amorphous HfO$_2$ with 6.7 OH per 100 Å² of surface, reaction Hf(NEtMe)4 → HfC12H32N4(H)* (in which the surface's O-H bond parts, with what it took from the surface in brackets; Hf(NEtMe)4 = tetrakis(ethylmethylamido)hafnium) at a full inhibitor layer of trimethoxy(propyl)silane (bound by Si(nPr)(OMe)3 + H* → SiC5H13O2* + CH4O; 2.5 per nm²), less one molecule per cell,, A = 1.19 nm² per cell by r²SCAN+rVV10 (remark: one patch of a glass that a learned potential made) => reacting N-H distance at the transition state 1.34 Å, reacting O-H distance at the transition state 1.21 Å, reacting Hf-O distance at the transition state 4.32 Å